Calculated properties

Q: What does DFT-r2SCAN give for Cu₂Pd₅Si in Pbam?
A: The plasma frequency is 3.93 eV, the rms Fermi velocity is 4.48 ×10⁵ m/s, the resistivity times mean free path is 15.9 ×10⁻¹⁶ Ω m², the lowest plasma frequency is 3.55 eV, the highest plasma frequency is 4.27 eV and the resistivity times mean free path along best axis is 14.0 ×10⁻¹⁶ Ω m².

Q: What does DFT-r2SCAN give for Rh₂Zr₄N in Fd-3m?
A: The colour CIELAB (L*) is 73, the colour CIELAB (a*) is 5, the colour CIELAB (b*) is 0.00 and the colour CIELAB (C*) is 5.

Q: What does DFT-r2SCAN give for AgAuTe2 in P4/mmm?
A: The electrons per atom (filled shells, Te 5p) is 4.4 and the band centre from the Fermi level (filled shells, Te 5p) is -3.13 eV.

Task: estimate the DFT-r2SCAN result for Ga₆PtNi in C2/m.
Answer: mean Bader basin volume (Ni) 13.7 Å³, mean Bader basin volume (Pt) 22.6 Å³ and mean Bader basin volume (Ga) 16.6 Å³